First-principles data

Formula & Symmetry & System & Theory & Remark & Result \\
\hline
reaction GeOBr$_2$(g) + e⁻ → GeBr$_2$⁻(g) + O(g) & - & - & PBE0-D3(BJ)//ωB97X-D3(BJ) & not checked against measurements & thermodynamic threshold (T = 0 K) 1.61 eV \\
ordered Hf$_{0.5}$Zr$_{0.5}$O$_2$ & P$\bar{1}$ & gold dopant on a hafnium site, alloy with an ordered atomic arrangement & DD-RSH-CAM & spin-orbit coupling matters here, and is left out; less sure for a partly filled d or f shell & trap level E$_t$ − E$_v$ (+1/-1) 1.84 eV; trap depth E$_c$ − E$_t$ (+1/-1) 4.68 eV; trap level E$_t$ − E$_v$ (-1/-2) 3.78 eV; trap depth E$_c$ − E$_t$ (-1/-2) 2.74 eV; trap level E$_t$ − E$_v$ (-2/-3) 4.18 eV; trap depth E$_c$ − E$_t$ (-2/-3) 2.33 eV \\
the reaction CNH2* → CNH* + H* on Mo(110) & - & - & optB88-vdW//rev-vdW-DF2 & not checked against measurements & Δ$_r$E for separately adsorbed species -0.62 eV \\
polar orthorhombic (Pca21) HfO2 with Sc on 6.25% of the cation sites and compensating vacancies on 1.56% of the O sites & - & (111) film at +1% biaxial strain, one quasi-random Hf30Sc2O63 cell, single domain, axis 1 the long one and 3 along the polarization as counted from fluorite & DFT-r2SCAN & not checked against measurements & C$_{11}$ 338 GPa; C$_{22}$ 394 GPa; C$_{33}$ 398 GPa; C$_{23}$ 124 GPa; C$_{13}$ 93 GPa; C$_{12}$ 126 GPa \\
amorphous In-Ga-Zn oxide (In:Ga:Zn = 2:1:1) & - & O atom (neighbours Ga at 1.89 Å (which has 3 O), Zn at 1.98 Å (4 O), In at 2.09 Å (5 O); 2.6 Å from the defect) at an O vacancy (charge 0; the missing O was bonded to 2 In and 1 Ga; nearest metals Ga at 1.6 Å, In at 1.7 Å, In at 2.2 Å, Zn at 3.8 Å and In at 3.9 Å) & LAK ΔSCF on r²SCAN geometries & not checked against measurements; a learned potential made the glass & O 1s core-level shift (CLS) from the mean O binding energy in the pristine film 0.04 eV \\
Sc–O bond cleavage in Sc(OH)$_2$(H$_2$O)-OSc(OH)$_2$(H$_2$O) (a cluster model of Sc$_2$O$_3$) by HF$_2$⁻ in aqueous solution & - & 3 extra explicit H2O, [etchant] = 1 M, incoming ligand coordinates to the metal first & ωB97M-V/SMD//B3LYP-D4 & this method missed its lab check; the metal has fewer neighbors than in many solids, so may react far more easily than its film; the metal may hold too few waters; ωB97M-V's barriers on metals are below measured ones; forms with a further bridge, which can be much lower, were left out & ΔE‡_elec(gas) contribution to ΔG‡ (25 °C) 34.6 kJ/mol; continuum solvation term of the activation Gibbs energy ΔG‡ at 25 °C 14.6 kJ/mol; zero-point vibrational energy (ZPVE) contribution to the Gibbs energy of activation at 25 °C 1.0 kJ/mol; thermal enthalpy part of the Gibbs energy barrier at 25 °C -3.9 kJ/mol; entropic contribution (−TΔS‡) to the Gibbs free energy of activation at 25 °C 8.0 kJ/mol \\
clean Cu(111) surface & - & O atom (in OS; bonded to S, and to Cu of the surface) of reacted SOCl2 (split into OS (on Cu) and 2 × Cl (on Cu)), at a coverage of 1.14/nm² & r²SCAN+rVV10 & other products may be lower & length of the O–S bond 1.60 Å; length of the O-Cu bond to the substrate 1.94 Å; z − z(top heavy atom of the adsorbate-free surface) 2.0 Å \\
amorphous In-Ga-O with In:Ga = 1:1 & - & In atom (bonded to 6 O at 2.10 to 2.26 Å), pristine, quenched model 1 & DFT-r2SCAN & such values missed their lab check, which had only other elements; a learned potential made the glass & ¹¹⁵In quadrupole coupling C_Q (eQV_zz/h) 216 MHz; EFG asymmetry parameter η 0.23 \\